Computed values

DFT (r2SCAN) predicts that a (101̄0)-oriented Cu₇S₃Cl₄ surface (R3) has a surface energy per unit area of 0.30 J m⁻². DFT (PBEsol) gives a (211)-oriented ScZr₃Os₄ surface (Im3̄m) a surface energy per unit area of 2.79 J m⁻².